Simulation summary

According to vdW-DF-cx, V6GaSi (space group Pm-3, #200) (biaxially strained by +3% in the (001) plane) has a magnetization M of 0.00 μB per atom.
According to PET-MAD-S 1.6 (machine-learned potential), HfTaMoC3 (space group C2/c) has an average volume per atom of 11.2 A^3/atom.